Computed values

When rhombohedral NiPdPtFe (R3m) ((10-10) in-plane biaxial strain of +1%) is calculated with EAM (force field), the volume per atom is 13.2 Å³/atom. We ran PBE+D3 on wurtzite ZnSe (P63mc) (+0.5% uniaxial strain along [0001]) and found that its computed smallest valence-to-conduction band gap at the same k-point is 1.408 eV. Measurements on unstrained ZnSe (wurtzite, P63mc) find a band gap of 2.8 eV. When orthorhombic Cr2LaB6 (Immm) is calculated with MS2, the density of states N(E) averaged over approximately EF ± 0.2 eV is 0.436 states/eV per atom. When monoclinic CrPdO2 (C2/m) is calculated with DFT (PBEsol), the volume per atom is 10.8 Å³/atom. We ran r2SCAN meta-GGA on rhombohedral GaInAsSb (R3m) ((0001) in-plane biaxial strain of +2%) and found that its computed bandgap is 0.00 eV. When rhombohedral VTaC2 (R-3m) is calculated with DFT (PBEsol), the heat of formation is -0.55 eV/atom. When orthorhombic SnTiSi2O8 (Immm) is calculated with PBE+U, the volume per atom is 10.0 Å³/atom. We ran r²SCAN+D3(BJ) on monoclinic ZnMg6O7 (C2/m) ((100) in-plane biaxial strain of +0.5%) and found that its computed bandgap is 4.46 eV.